Formula; Case; Theory; Remark; net growth per cycle (GPC) of Mo at 100 °C [atoms/nm²]; net growth per cycle (GPC) of Mo at 200 °C [atoms/nm²]; net growth per cycle (GPC) of Mo at 300 °C [atoms/nm²]; net growth per cycle (GPC) of Mo at 400 °C [atoms/nm²]
thermal ALD of Mo on Mo(110) from MoO2(acac)2, then O2, then H2; doses: 10 Pa for 2 s then 100 Pa for 10 s then 100 Pa for 10 s, with 5 s purges, acac: acetylacetonate; a mean-field microkinetic model on r2SCAN+rVV10//rev-vdW-DF2 (worse than guessing on published processes); "this model missed its lab check; the model has no sink for the precursor's carbon, so any that stays limits growth; saturation is unsure, as dense layers rebuild the surface; no growth of Mo, with solid MoO2 favoured; that may be false, as this functional puts deposition too far uphill"; 0.00; 0.00; 0.00; 0.00